| crystal | case | method | remark | result |
|---|---|---|---|---|
| amorphous 2:1:1 indium-gallium-zinc oxide | O atom (neighbours Ga at 1.91 Å (which has 5 O), In at 2.08 Å (4 O), In at 2.25 Å (6 O), In at 2.43 Å (5 O); 3.39 Å from the defect) at an O vacancy holding one H (charge +1; as H on metal; the missing O was bonded to 3 In and 1 Zn; nearest metals In at 1.9 Å, In at 2.2 Å, In at 2.3 Å, Ga at 3.5 Å and Zn at 3.5 Å) | LAK ΔSCF on r2SCAN geometries | not checked against measurements; a learned potential made the glass; includes a lasting rearrangement of the glass; without the cell's charged background, about 0.2 eV higher per unit of positive charge | O 1s XPS binding energy shift vs. the mean over O atoms in the defect-free film 0.80 eV |
| the reaction CoO(CH2CHCH2)* → Co(CH2CHCH2)* + O* on Co(0001) | - | RPBE//rev-vdW-DF2 | - | intrinsic activation energy of the surface step, from the adsorbed reactant 0.43 eV |
| the gas-phase ion-pair formation e⁻ + CH2=CMeCOOMe → CH3OCO⁻ + CH3CCH2⁺ + e⁻ | parent molecule: methyl methacrylate | B2GP-PLYP-D3(BJ)//ωB97X-D3(BJ) | not checked against measurements | thermodynamic threshold energy at 0 K 10.54 eV |
| amorphous-phase AlOF | reaction Al* + 3 F* + 2 H2(g) → Al vacancy + AlH2F(g) + 2 HF(g) at a top Al atom (originally bonded to 4 F and 2 O), 1.39 nm² cell of a rebuilt version of the surface | HSE06-D3(BJ)//r2SCAN+rVV10 | r2SCAN+rVV10 missed its lab check on which materials etch; one site of one small amorphous model | ΔE_rxn per atom removed (overall reaction) 8.39 eV |